DFT results

a-HfO2/a-In3GaZn2O8 stack, Zn atom (bonded to 5 O at 2.02 to 2.29 Å; 2.4 Å from the defect's centre; 0.6 Å into the amorphous In3GaZn2O8 from the interface) at an O vacancy with added H (charge +3; 1.1 Å into the amorphous In3GaZn2O8 from the interface) in a stack; HSE06 (remark: one small model of the interface; includes a wider rearrangement of the stack; atoms move off their sites; the passivant doesn't stay bonded at the defect); ground-state Zn partial charge from intrinsic atomic orbitals: 1.49 e